First-principles data

According to r²SCAN+rVV10, VTa₅Se₄ (space group Cmmm) has a V–neighbour distance averaged over the 10 closest atoms of 2.792 angstrom.